Simulation summary

Crystal, Symmetry, System, Functional, Remark, Result, experiment
T′-La2CuO4, "I4/mmm, tetragonal", +3% isotropic strain within the (110) plane, OFR2, -, density of states within about 0.2 eV of the Fermi energy 0.116 states/eV per atom, -
D03 Fe3Al, -, -1% isotropic strain within the (001) plane, TASK, -, density of states within about 0.2 eV of the Fermi energy 0.732 states/eV per atom; average v_F 3.631 10⁵ m/s; spin polarization near the Fermi level -61.56 %; largest single-site spin moment (m_max) 2.761 μB, "unstrained Fe3Al (Fm-3m): ordered moment = 2.14 μB (for Fe, Fe I site)"
HfInS, "P4/nmm, tetragonal", -, r2SCAN+rVV10, -, density of states within about 0.2 eV of the Fermi energy 0.344 states/eV per atom, -
WRh4Al3, "P4/mmm, tetragonal", -, r2SCAN, -, density of states within about 0.2 eV of the Fermi energy 0.298 states/eV per atom, -
YLuAl6, "P-6m2, hexagonal", -, MGGAC, doubtful, density of states within about 0.2 eV of the Fermi energy 0.310 states/eV per atom, -
ZrNbMo2Ge2, "P4mm, tetragonal", -, LDA (VWN), -, density of states within about 0.2 eV of the Fermi energy 0.677 states/eV per atom, -
HfMoS3Te, "P3m1, trigonal", external pressure of 4 GPa, r2SCAN+rVV10, -, density of states within about 0.2 eV of the Fermi energy 0.592 states/eV per atom, -
TiTaWGa, "F-43m, cubic", -, rSCAN, "doubtful: the average over energy may be far from the value at the Fermi level itself, and can even change the other way", density of states within about 0.2 eV of the Fermi energy 0.363 states/eV per atom, -
HfFeGa5, "P4/mmm, tetragonal", -1.2% uniaxial strain parallel to [100], r2SCAN, -, density of states within about 0.2 eV of the Fermi energy 0.332 states/eV per atom; E(ε) − E(0) 1.397 meV per atom; σ_uniaxial (tensile > 0) -2.457 GPa, -
Zn4Pd2GaAl, "P-6m2, hexagonal", -, optB86b-vdW, -, density of states within about 0.2 eV of the Fermi energy 0.237 states/eV per atom, -
Mg3Sc4Ru, "P4/mmm, tetragonal", -, HSE06, "doubtful: the average over energy may be far from the value at the Fermi level itself, and can even change the other way", density of states within about 0.2 eV of the Fermi energy 0.343 states/eV per atom, -
RuCu4, "R-3m, rhombohedral", -, r2SCAN+rVV10, -, density of states within about 0.2 eV of the Fermi energy 0.646 states/eV per atom, -
Cd2AgZn, "P4mm, tetragonal", in the Au2AgZn lattice, AM05, -, density of states within about 0.2 eV of the Fermi energy 0.216 states/eV per atom, -
Pd2AgAs, "Fm-3m, cubic", in the Pd2AgSb lattice, PBEsol, -, density of states within about 0.2 eV of the Fermi energy 0.478 states/eV per atom; average v_F 5.782 10⁵ m/s; Drude plasma energy ħω_p averaged over directions 5.306 eV; directionally averaged resistivity–mean free path product 11.05 10⁻¹⁶ Ω m², -
ordered SrMg0.5Zn0.5, "R3m, rhombohedral", -, r2SCAN, -, density of states within about 0.2 eV of the Fermi energy 0.968 states/eV per atom; average v_F 4.309 10⁵ m/s; Drude plasma energy ħω_p averaged over directions 4.310 eV; unscreened plasma energy in the basal plane 4.495 eV; free-carrier plasma energy in the c direction 3.914 eV; directionally averaged resistivity–mean free path product 14.46 10⁻¹⁶ Ω m², -
TiNbMoIr, "F-43m, cubic", -, AM05, -, density of states within about 0.2 eV of the Fermi energy 0.394 states/eV per atom; average v_F 3.950 10⁵ m/s, -
ordered W0.75Mo0.25, "Cmmm, orthorhombic", -, MS-PBEl, -, density of states within about 0.2 eV of the Fermi energy 0.468 states/eV per atom, -
Al3PAs2, I4/mmm, -, LAK, -, density of states within about 0.2 eV of the Fermi energy 0.334 states/eV per atom, -
Zn5AgSi, "P4/mmm, tetragonal", -, LDA, -, density of states within about 0.2 eV of the Fermi energy 0.239 states/eV per atom, -
CdSiAs2, P-4m2, -, LAK, -, density of states within about 0.2 eV of the Fermi energy 0.052 states/eV per atom, -
YGe3, Cmcm, +1.6% biaxial strain in the (010) plane, AM05, -, density of states within about 0.2 eV of the Fermi energy 0.335 states/eV per atom, -
ordered MoAs0.4P0.6, "P-6m2, hexagonal", in the Ta5As2P3 lattice, PBEsol, -, density of states within about 0.2 eV of the Fermi energy 0.507 states/eV per atom, -
TiRh2Ga, I4/mmm, -, r2SCAN, -, density of states within about 0.2 eV of the Fermi energy 0.289 states/eV per atom; average v_F 6.033 10⁵ m/s; free-carrier plasma energy in the c direction 7.564 eV; directionally averaged resistivity–mean free path product 15.42 10⁻¹⁶ Ω m²; (ρλ)_c 5.534 10⁻¹⁶ Ω m², -
TiMo3, "P4/mmm, tetragonal", -, SG4, -, density of states within about 0.2 eV of the Fermi energy 0.793 states/eV per atom; average v_F 5.518 10⁵ m/s, -
CaZrBi2, "R-3m, rhombohedral", -2.4% uniaxial strain parallel to [1-100], PBEsol, -, density of states within about 0.2 eV of the Fermi energy 0.290 states/eV per atom; average v_F 5.753 10⁵ m/s; E(ε) − E(0) 2.546 meV per atom; σ_uniaxial (tensile > 0) -1.144 GPa, -
IrCuAl2, Cmme, -, r2SCAN, -, density of states within about 0.2 eV of the Fermi energy 0.075 states/eV per atom, -
LuHgOS, "Cmme, orthorhombic", -, TASK, -, density of states within about 0.2 eV of the Fermi energy 0.590 states/eV per atom, -
W2V2CN3, "Pm, monoclinic", -, LDA, -, density of states within about 0.2 eV of the Fermi energy 0.444 states/eV per atom, -
Ag2NiCu, "P4/mmm, tetragonal", -, HSE06, -, density of states within about 0.2 eV of the Fermi energy 0.343 states/eV per atom; average v_F 8.094 10⁵ m/s, -
NbMoRuPt, "Ama2, orthorhombic", -, rev-vdW-DF2, -, density of states within about 0.2 eV of the Fermi energy 0.957 states/eV per atom, -
CdPt2Si2, "C2/m, monoclinic", in the MgPt2Si2 lattice, r2SCAN, -, density of states within about 0.2 eV of the Fermi energy 0.311 states/eV per atom, -
VRh3, "P6_3/mmc, hexagonal", -, HSE06, -, density of states within about 0.2 eV of the Fermi energy 0.477 states/eV per atom, -